gas-phase reaction HfBr4 + H2O → HfBr3(OH) + HBr by transition-state theory on ωB97M(2)//PBE0-D3(BJ) (remark: not checked against measurements; the barrier from the reactants' complex may be much higher) → decadic logarithm of the rate per molecule (s⁻¹) at T = 200 °C with 100 Pa of the co-reactant 0.6, decadic logarithm of the rate per molecule (s⁻¹) at T = 300 °C with 100 Pa of the co-reactant 1.2, decadic logarithm of the rate per molecule (s⁻¹) at T = 400 °C with 100 Pa of the co-reactant 1.5